Simulation summary

A complex of O-site N and O-site C in HfO2 (Pca2_1) (charge 0, spin 1/2, on the O site with 4 Hf at a mean 2.18 Å and the O site with 4 Hf at a mean 2.18 Å, about C1 symmetry, nucleus: C with 1 N at 1.45 Å and 4 Hf at 2.18 to 2.57 Å, part of the defect and with the most spin) was studied in r²SCAN on HSE06 geometries (remark: the electron may be partly the host's own), where its Voronoi spin population of the atom equals 0.547 electrons.
A complex of Si-site Ti and C-site F in 4H-CSi (P6_3mc) (4H polytype, charge 0, spin 1/2, on the hexagonal site of Si and the quasi-cubic site of C, about Cs symmetry, nucleus: Si with 3 C at 1.86 to 1.93 Å, 2.88 Å from the atom with the most spin, mean of 2 alike) was studied in DD-PBE0 on HSE06 geometries, where its Voronoi spin population of the atom equals 0.096 electrons.